DFT results

[r²SCAN] ScPt2Si (Cmcm): unit cell dimension a = 3.707 Å, b-axis lattice constant = 9.826 Å, unit-cell edge length c = 6.971 Å, crystal density = 12.12 g cm⁻³, mean distance to the closest neighbouring atom = 2.515 Å, mean bond length at the Si site for 9-fold coordination = 2.590 Å
[r²SCAN] InBiTe (Pnma), P_{Te}, 1 in 8: unit cell dimension a = 17.22 Å, b-axis lattice constant = 4.410 Å, unit-cell edge length c = 5.582 Å, mean dopant–neighbour distance over the 3 closest atoms = 2.561 Å, ΔV/V (per-atom volumes) = -2.729 %
[GGA-PBEsol] C15 PuPt2: unit cell dimension a = 7.600 Å [measured: a = 7.631 Å (MgCu2 type)]
[GGA-PBEsol] Hf2GeSiO8 (Cmm2), Er_{Hf} (site 1 of 2), 1 in 8: unit cell dimension a = 6.447 Å, b-axis lattice constant = 6.470 Å, unit-cell edge length c = 6.076 Å, mean dopant–neighbour distance over the 6 closest atoms = 2.135 Å, ΔV/V (per-atom volumes) = 0.667 %